Relaxed structures from a DFT study of Ag on Si's site at the 30° Shockley partial in Si (Fd-3m)

They can include metastable forms and reference structures, such as a clean host or a free molecule. Learned potentials proposed many of the starting structures, and made any amorphous part.

The defect in the dipole's cell (AgSi575, charge +1), relaxed in r2SCAN:
576
Lattice="20.5541 -18.8822 0.9265 19.5229 18.8822 -0.7957 0 0 15.3992" pbc="T T T"
Si 11.99 9.03 -0.332
Si 27.567 9.824 -0.255
Si 16.499 5.888 -0.159
Si 25.385 6.668 -0.165
Si 25.363 9.018 -0.18
Si 14.229 9.811 -0.218
Si 14.256 12.184 -0.21
Si 16.55 3.531 -0.089
Si 23.232 3.528 -0.064
Si 23.175 5.881 -0.122
Si 18.725 6.665 -0.128
Si 18.706 9.022 -0.148
Si 20.93 9.804 -0.138
Si 20.938 12.161 -0.114
Si 23.157 12.947 -0.135
Si 16.5 12.951 -0.133
Si 16.555 15.312 -0.063
Si 23.191 15.304 -0.071
Si 21.023 2.739 -0.045
Si 18.797 16.103 -0.031
Si 12.379 -0.411 0.139
Si 18.921 -0.398 0.081
Si 14.551 0.389 0.066
Si 21.128 0.386 0.064
Si 25.772 -2.749 0.247
Si 12.422 -2.778 0.266
Si 10.287 -6.033 0.44
Si 10.283 -3.725 0.437
Si 30.308 -3.455 0.391
Si 30.322 -5.852 0.475
Si 8.048 -6.726 0.558
Si 32.604 -2.784 0.621
Si 5.874 -2.772 0.669
Si 5.946 -0.392 0.844
Si 3.78 0.409 0.936
Si 39.524 -0.412 1.071
Si 37.324 0.398 1.11
Si 4.059 2.763 1.161
Si 6.329 3.529 1.24
Ag 32.804 -0.422 1.288
Si 6.374 5.894 1.315
Si 33.122 3.61 1.461
Si 33.136 5.952 1.493
Si 8.624 6.647 1.511
Si 28.704 6.715 1.628
Si 28.689 9.055 1.641
Si 10.873 9.844 1.564
Si 9.183 -0.623 1.715
Si 10.948 2.694 1.675
Si 30.92 2.859 1.727
Si 13.134 5.879 1.671
Si 26.51 5.893 1.749
Si 15.365 6.668 1.749
Si 15.355 9.032 1.72
Si 13.172 3.516 1.756
Si 26.559 3.538 1.806
Si 19.844 5.879 1.806
Si 22.061 6.661 1.802
Si 22.039 9.014 1.784
Si 17.588 9.808 1.772
Si 24.254 9.798 1.752
Si 24.254 12.147 1.772
Si 17.605 12.168 1.795
Si 19.835 12.951 1.818
Si 24.497 0.389 1.946
Si 17.681 2.743 1.859
Si 24.359 2.742 1.86
Si 19.899 3.524 1.867
Si 19.882 15.309 1.888
Si 22.108 16.104 1.875
Si 15.599 -0.4 2.039
Si 22.286 -0.401 1.979
Si 28.946 -0.379 1.981
Si 11.244 0.368 2.035
Si 17.806 0.391 2.002
Si 17.955 -16.117 2.102
Si 20.184 -15.319 2.08
Si 20.183 -3.534 2.11
Si 15.727 -2.753 2.127
Si 22.403 -2.754 2.114
Si 20.235 -12.962 2.154
Si 15.823 -12.153 2.21
Si 22.467 -12.178 2.166
Si 15.822 -9.803 2.234
Si 22.485 -9.818 2.194
Si 18.039 -9.024 2.194
Si 24.72 -9.04 2.238
Si 18.017 -6.67 2.179
Si 24.713 -6.677 2.215
Si 13.571 -5.904 2.245
Si 20.236 -5.889 2.167
Si 13.528 -3.551 2.192
Si 26.92 -3.526 2.207
Si 26.948 -5.891 2.289
Si 9.168 -2.883 2.328
Si 29.158 -2.71 2.284
Si 29.198 -9.851 2.393
Si 11.388 -9.064 2.357
Si 11.376 -6.725 2.374
Si 31.441 -6.65 2.442
Si 6.941 -5.956 2.501
Si 6.959 -3.617 2.543
Si 33.677 -5.863 2.608
Si 30.984 0.66 2.57
Si 33.713 -3.46 2.655
Si 7.251 0.366 2.692
Si 35.985 -2.751 2.78
Si 2.707 -0.409 2.853
Si 0.515 0.4 2.902
Si 36.123 -0.382 2.976
Si 7.474 2.706 3.147
Si 33.966 0.556 3.27
Si 34.184 2.875 3.394
Si 32.03 6.722 3.443
Si 9.746 3.433 3.531
Si 9.751 5.825 3.47
Si 11.99 9.033 3.517
Si 29.794 3.732 3.601
Si 29.789 6.039 3.571
Si 11.986 6.65 3.568
Si 14.222 9.832 3.62
Si 27.582 9.812 3.591
Si 14.24 12.213 3.63
Si 14.318 2.735 3.723
Si 27.661 2.771 3.739
Si 16.495 5.883 3.689
Si 23.185 5.88 3.724
Si 18.721 6.663 3.721
Si 25.396 6.672 3.679
Si 18.706 9.021 3.699
Si 25.37 9.023 3.667
Si 20.93 9.805 3.709
Si 20.945 12.163 3.731
Si 23.167 12.949 3.711
Si 16.486 12.968 3.711
Si 21.031 2.74 3.801
Si 16.544 3.525 3.761
Si 23.24 3.526 3.781
Si 16.531 15.331 3.784
Si 23.213 15.307 3.771
Si 18.774 16.11 3.818
Si 18.962 -0.396 3.917
Si 25.556 -0.401 3.91
Si 14.44 0.386 3.946
Si 21.168 0.388 3.898
Si 27.745 0.403 3.858
Si 21.269 -16.116 3.996
Si 23.512 -15.322 4.019
Si 19.06 -2.749 4.024
Si 12.227 -0.428 4.044
Si 16.894 -15.289 4.056
Si 23.572 -12.962 4.094
Si 16.918 -12.937 4.121
Si 19.14 -12.162 4.089
Si 19.147 -9.806 4.116
Si 21.372 -9.029 4.117
Si 21.354 -6.672 4.1
Si 16.905 -5.89 4.105
Si 23.582 -5.895 4.125
Si 16.851 -3.537 4.051
Si 23.534 -3.538 4.06
Si 12.416 -2.774 4.122
Si 25.761 -2.748 4.097
Si 25.815 -12.188 4.157
Si 25.842 -9.82 4.177
Si 14.715 -9.025 4.17
Si 14.694 -6.676 4.158
Si 28.093 -6.659 4.243
Si 12.509 -9.828 4.254
Si 28.083 -9.04 4.291
Si 10.245 -5.914 4.295
Si 30.331 -5.835 4.337
Si 10.225 -3.553 4.299
Si 30.348 -3.443 4.278
Si 8.046 -6.724 4.408
Si 5.916 -2.793 4.509
Si 32.623 -2.695 4.621
Si 6.126 -0.431 4.63
Si 3.917 0.391 4.735
Si 39.435 -0.401 4.917
Si 37.219 0.411 4.976
Si 30.9 0.665 4.962
Si 4.078 2.754 4.998
Si 32.949 -0.378 5.145
Si 6.342 3.518 5.072
Si 6.382 5.886 5.155
Si 33.116 3.68 5.333
Si 33.132 6.002 5.367
Si 8.628 6.644 5.356
Si 10.873 9.841 5.415
Si 10.921 2.679 5.54
Si 30.916 2.936 5.469
Si 13.126 5.868 5.522
Si 28.694 6.734 5.53
Si 28.686 9.069 5.517
Si 13.158 3.5 5.609
Si 26.501 5.901 5.606
Si 15.358 6.665 5.592
Si 22.064 6.661 5.646
Si 15.352 9.032 5.557
Si 22.039 9.013 5.63
Si 17.587 9.807 5.614
Si 24.254 9.795 5.6
Si 24.251 12.144 5.624
Si 17.605 12.168 5.631
Si 17.687 2.743 5.703
Si 24.348 2.745 5.718
Si 19.903 3.525 5.713
Si 26.543 3.549 5.659
Si 19.847 5.879 5.651
Si 19.837 12.952 5.658
Si 19.888 15.311 5.722
Si 22.116 16.106 5.711
Si 15.634 -0.4 5.844
Si 28.94 -0.357 5.77
Si 17.832 0.391 5.821
Si 24.463 0.392 5.833
Si 20.174 -15.32 5.935
Si 22.261 -0.402 5.851
Si 17.94 -16.112 5.967
Si 20.23 -12.961 6.006
Si 22.462 -12.175 6.019
Si 22.484 -9.815 6.045
Si 18.042 -9.017 6.047
Si 18.017 -6.666 6.034
Si 20.235 -5.887 6.02
Si 13.534 -3.554 6.041
Si 20.18 -3.533 5.962
Si 15.732 -2.753 5.968
Si 22.398 -2.753 5.966
Si 11.09 0.348 5.984
Si 15.829 -12.138 6.066
Si 15.826 -9.792 6.089
Si 24.719 -9.036 6.09
Si 24.713 -6.673 6.066
Si 13.577 -5.906 6.088
Si 26.947 -5.883 6.139
Si 26.917 -3.516 6.06
Si 29.151 -2.694 6.133
Si 29.2 -9.855 6.241
Si 11.388 -9.063 6.185
Si 11.379 -6.727 6.177
Si 31.445 -6.658 6.299
Si 9.144 -2.876 6.305
Si 6.937 -5.96 6.355
Si 6.943 -3.623 6.42
Si 33.688 -5.891 6.488
Si 33.727 -3.52 6.559
Si 2.751 -0.405 6.634
Si 7.09 0.392 6.641
Si 35.99 -2.761 6.654
Si 0.549 0.401 6.693
Si 36.155 -0.4 6.927
Si 9.141 -0.622 6.955
Si 7.445 2.722 7.016
Si 33.965 0.434 7.104
Si 34.16 2.797 7.209
Si 9.743 5.827 7.322
Si 32.02 6.747 7.311
Si 9.73 3.439 7.386
Si 29.818 5.944 7.426
Si 11.982 6.645 7.417
Si 11.992 9.024 7.364
Si 27.566 9.829 7.447
Si 29.831 3.594 7.451
Si 16.501 5.886 7.532
Si 25.383 6.672 7.534
Si 18.708 9.021 7.543
Si 25.362 9.021 7.519
Si 14.232 9.805 7.473
Si 14.261 12.171 7.48
Si 14.332 2.735 7.568
Si 27.653 2.775 7.586
Si 16.552 3.53 7.606
Si 23.228 3.529 7.635
Si 23.174 5.882 7.577
Si 18.727 6.665 7.567
Si 20.931 9.804 7.556
Si 20.939 12.161 7.578
Si 16.502 12.947 7.56
Si 23.159 12.947 7.56
Si 16.562 15.306 7.628
Si 23.192 15.304 7.621
Si 27.816 0.427 7.687
Si 21.021 2.74 7.653
Si 18.803 16.102 7.665
Si 21.281 -16.118 7.838
Si 12.38 -0.411 7.839
Si 18.922 -0.396 7.778
Si 25.617 -0.396 7.753
Si 14.553 0.388 7.765
Si 21.129 0.387 7.759
Si 16.86 -15.307 7.915
Si 23.523 -15.326 7.857
Si 23.577 -12.967 7.937
Si 19.132 -12.17 7.942
Si 16.843 -3.533 7.903
Si 23.532 -3.537 7.91
Si 19.052 -2.749 7.876
Si 25.756 -2.747 7.948
Si 16.909 -12.95 7.976
Si 25.82 -12.197 8
Si 19.146 -9.813 7.967
Si 25.842 -9.827 8.024
Si 14.708 -9.024 8.025
Si 21.37 -9.031 7.968
Si 14.684 -6.675 8.013
Si 21.354 -6.674 7.95
Si 16.895 -5.886 7.958
Si 23.58 -5.895 7.975
Si 12.423 -2.779 7.966
Si 12.49 -9.796 8.116
Si 28.081 -9.045 8.138
Si 28.086 -6.665 8.092
Si 10.289 -6.035 8.142
Si 10.284 -3.726 8.138
Si 30.327 -3.451 8.131
Si 30.321 -5.842 8.187
Si 8.047 -6.722 8.259
Si 5.876 -2.775 8.364
Si 32.596 -2.716 8.49
Si 5.942 -0.393 8.532
Si 3.776 0.409 8.619
Si 39.558 -0.414 8.754
Si 37.375 0.397 8.801
Si 4.057 2.761 8.858
Si 6.327 3.526 8.937
Si 32.811 -0.383 8.994
Si 6.372 5.89 9.013
Si 33.113 3.618 9.172
Si 33.133 5.956 9.204
Si 8.623 6.642 9.209
Si 28.692 6.736 9.345
Si 10.874 9.831 9.261
Si 9.178 -0.624 9.412
Si 10.947 2.692 9.374
Si 30.907 2.883 9.392
Si 13.135 5.875 9.368
Si 15.369 6.658 9.442
Si 15.362 9.016 9.407
Si 28.684 9.07 9.352
Si 13.172 3.512 9.455
Si 26.543 3.55 9.512
Si 19.844 5.88 9.505
Si 26.501 5.903 9.454
Si 22.061 6.663 9.502
Si 22.037 9.016 9.482
Si 17.593 9.799 9.465
Si 24.253 9.799 9.452
Si 24.252 12.148 9.471
Si 17.615 12.157 9.484
Si 19.841 12.946 9.513
Si 17.682 2.745 9.558
Si 24.347 2.746 9.564
Si 19.9 3.526 9.568
Si 19.894 15.302 9.579
Si 22.117 16.102 9.571
Si 15.602 -0.398 9.74
Si 22.269 -0.401 9.684
Si 28.83 -0.379 9.669
Si 11.241 0.366 9.734
Si 17.81 0.393 9.702
Si 24.47 0.392 9.658
Si 17.966 -16.117 9.802
Si 20.189 -15.319 9.78
Si 20.178 -3.535 9.81
Si 15.728 -2.752 9.827
Si 22.394 -2.754 9.814
Si 20.239 -12.962 9.853
Si 15.821 -12.153 9.917
Si 22.468 -12.18 9.866
Si 15.822 -9.804 9.938
Si 22.485 -9.82 9.894
Si 18.038 -9.024 9.895
Si 24.717 -9.043 9.938
Si 18.016 -6.671 9.88
Si 24.706 -6.681 9.915
Si 13.572 -5.902 9.948
Si 20.233 -5.89 9.867
Si 13.529 -3.549 9.893
Si 26.898 -3.531 9.91
Si 26.937 -5.895 9.989
Si 9.166 -2.882 10.027
Si 29.121 -2.71 9.986
Si 30.89 0.616 9.977
Si 29.198 -9.858 10.09
Si 11.386 -9.058 10.071
Si 11.375 -6.72 10.082
Si 31.45 -6.67 10.14
Si 6.94 -5.956 10.202
Si 6.958 -3.617 10.243
Si 33.702 -5.922 10.321
Si 33.753 -3.559 10.379
Si 7.242 0.364 10.388
Si 36.019 -2.787 10.486
Si 2.728 -0.412 10.545
Si 0.545 0.397 10.59
Si 36.296 -0.433 10.707
Si 34.137 0.374 10.809
Si 7.471 2.703 10.846
Si 34.201 2.751 11.033
Si 9.743 3.428 11.23
Si 9.749 5.819 11.168
Si 32.031 6.705 11.155
Si 11.992 9.02 11.214
Si 29.794 3.713 11.284
Si 29.789 6.023 11.271
Si 11.985 6.641 11.266
Si 14.236 9.787 11.319
Si 27.579 9.815 11.302
Si 14.268 12.148 11.319
Si 14.318 2.736 11.423
Si 27.654 2.769 11.433
Si 16.494 5.883 11.39
Si 23.182 5.882 11.428
Si 18.721 6.663 11.422
Si 25.392 6.676 11.386
Si 18.706 9.02 11.399
Si 25.366 9.026 11.37
Si 20.93 9.804 11.41
Si 20.945 12.161 11.432
Si 16.505 12.933 11.409
Si 23.167 12.948 11.412
Si 21.029 2.741 11.505
Si 16.544 3.525 11.463
Si 23.238 3.528 11.487
Si 16.566 15.29 11.475
Si 23.213 15.306 11.473
Si 18.8 16.096 11.517
Si 18.962 -0.395 11.623
Si 25.53 -0.401 11.624
Si 14.44 0.386 11.646
Si 21.168 0.389 11.609
Si 27.702 0.402 11.564
Si 21.274 -16.119 11.695
Si 23.515 -15.323 11.719
Si 19.059 -2.749 11.726
Si 12.225 -0.427 11.744
Si 16.882 -15.32 11.753
Si 16.916 -12.962 11.82
Si 23.572 -12.965 11.793
Si 19.135 -12.174 11.788
Si 19.144 -9.817 11.816
Si 21.368 -9.035 11.816
Si 21.349 -6.678 11.8
Si 16.904 -5.892 11.807
Si 23.574 -5.901 11.825
Si 16.85 -3.538 11.752
Si 23.521 -3.544 11.76
Si 12.415 -2.773 11.823
Si 25.74 -2.75 11.796
Si 25.815 -12.192 11.856
Si 25.84 -9.825 11.876
Si 14.713 -9.029 11.873
Si 14.693 -6.679 11.861
Si 28.088 -6.669 11.936
Si 12.511 -9.84 11.964
Si 28.081 -9.048 11.987
Si 10.242 -5.909 11.999
Si 30.327 -5.855 12.024
Si 10.223 -3.549 12
Si 30.34 -3.468 11.958
Si 8.043 -6.721 12.114
Si 5.915 -2.793 12.21
Si 32.63 -2.766 12.287
Si 6.125 -0.431 12.334
Si 3.916 0.389 12.442
Si 30.955 0.594 12.433
Si 39.52 -0.42 12.63
Si 33.005 -0.447 12.681
Si 37.338 0.387 12.668
Si 4.078 2.753 12.7
Si 6.342 3.516 12.773
Si 6.381 5.884 12.855
Si 33.142 3.569 12.999
Si 30.936 2.844 13.11
Si 33.146 5.923 13.055
Si 8.628 6.639 13.055
Si 10.872 9.829 13.111
Si 10.92 2.68 13.24
Si 13.125 5.868 13.224
Si 28.703 6.714 13.235
Si 28.689 9.054 13.22
Si 13.157 3.5 13.31
Si 26.503 5.897 13.308
Si 15.36 6.659 13.3
Si 22.062 6.662 13.35
Si 15.355 9.023 13.268
Si 22.036 9.015 13.333
Si 17.589 9.801 13.321
Si 24.251 9.796 13.304
Si 24.248 12.145 13.328
Si 17.611 12.16 13.342
Si 29.001 -0.365 13.409
Si 17.685 2.745 13.406
Si 24.353 2.743 13.422
Si 19.902 3.526 13.416
Si 26.552 3.544 13.36
Si 19.845 5.88 13.354
Si 19.841 12.947 13.365
Si 19.894 15.304 13.43
Si 22.12 16.105 13.416
Si 15.633 -0.4 13.545
Si 17.83 0.393 13.525
Si 20.178 -15.322 13.637
Si 22.267 -0.402 13.566
Si 24.471 0.39 13.554
Si 17.951 -16.129 13.659
Si 20.232 -12.965 13.705
Si 22.462 -12.177 13.719
Si 22.483 -9.818 13.745
Si 18.037 -9.028 13.746
Si 18.014 -6.674 13.734
Si 20.232 -5.892 13.72
Si 13.533 -3.554 13.741
Si 20.178 -3.536 13.664
Si 26.908 -3.522 13.747
Si 15.732 -2.754 13.669
Si 22.396 -2.755 13.669
Si 11.088 0.348 13.685
Si 15.825 -12.164 13.76
Si 15.822 -9.811 13.787
Si 24.718 -9.039 13.789
Si 24.711 -6.676 13.763
Si 13.575 -5.907 13.788
Si 26.945 -5.888 13.831
Si 29.142 -2.704 13.801
Si 29.198 -9.86 13.938
Si 11.387 -9.066 13.885
Si 11.378 -6.728 13.877
Si 31.443 -6.671 13.987
Si 9.142 -2.872 14.006
Si 6.934 -5.957 14.059
Si 6.941 -3.62 14.124
Si 33.705 -5.961 14.156
Si 33.763 -3.607 14.19
Si 36.019 -2.802 14.328
Si 7.088 0.393 14.346
Si 2.764 -0.407 14.355
Si 0.566 0.394 14.42
Si 36.227 -0.442 14.571
Si 9.139 -0.62 14.659
Si 34.029 0.277 14.659
Si 7.445 2.723 14.718
Si 34.142 2.683 14.913
Si 9.743 5.83 15.024
Si 32.031 6.715 14.987
Si 9.73 3.441 15.087
Si 29.873 3.518 15.13
Si 29.84 5.889 15.115
Si 11.982 6.648 15.119
Si 14.33 2.736 15.269
Si 27.675 2.759 15.28
Si 27.916 0.418 15.376
Si 21.283 -16.12 15.54
Si 25.681 -0.396 15.456
Si 16.84 -15.35 15.608
Si 23.524 -15.327 15.56
Si 23.577 -12.966 15.637
Si 19.123 -12.186 15.639
Si 21.355 -6.676 15.65
Si 16.842 -3.536 15.603
Si 23.54 -3.535 15.609
Si 19.052 -2.751 15.577
Si 16.896 -12.98 15.671
Si 25.821 -12.197 15.701
Si 19.14 -9.824 15.666
Si 25.842 -9.827 15.723
Si 14.707 -9.032 15.72
Si 21.367 -9.036 15.667
Si 14.683 -6.681 15.71
Si 16.894 -5.89 15.657
Si 23.585 -5.895 15.674
Si 12.494 -9.819 15.803
Si 28.082 -9.049 15.836
Si 28.082 -6.667 15.785
